Computed values

Task: estimate the rev-vdW-DF2 result for the Rh(CH3NC(CH3)NCH2) fragment adsorbed on the (111) surface of rhodium.
Answer: adsorbate Rh–N bond length 2.13 angstrom